Computed values

crystal  system  functional  remark  equilibrium charge state with EF = E_VBM of GaAs [e]  stable charge state at the CBM of GaAs [e]
vacant O site near the boundary between HfO2 and GaAs(110)  3.2 Å into the amorphous HfO2 from interface 1, the upper (110) face of GaAs against HfO2, at a site bonded to 4 hafnium atoms  r2SCAN  one site in one model; shallow levels aren't counted; a lower structure may be missing  2  0.00